DFT results

Task: estimate the LDA result for IrCoAl2 [Fm-3m, no. 225].
Answer: density of states N(E) averaged over approximately EF ± 0.2 eV 0.403 states/eV per atom and average Fermi velocity 3.521 10⁵ m/s

Q: What does rev-vdW-DF2 give for SnGeSe4 [P2/m]?
A: The density of states N(E) averaged over approximately EF ± 0.2 eV is 0.226 states/eV per atom.

Task: estimate the r²SCAN result for a (010)-oriented Ru5Pt surface [Pmmn, no. 59] (12.9 Å thick film).
Answer: density of states N(E) averaged over approximately EF ± 0.2 eV 1.179 states/eV per atom

Q: What does LDA give for NiAuSn2 [P-3m1, no. 164]?
A: The density of states N(E) averaged over approximately EF ± 0.2 eV is 0.497 states/eV per atom and the average Fermi velocity is 6.888 10⁵ m/s.